Y4As2PSb [Cmmm] was studied in vdW-DF-C09 (remark: doubtful: it includes the strain energy of another functional's geometry), where its energy of mixing from Y4As3Sb and Y4P3Sb in the Cmmm structure equals -8.400 meV/atom.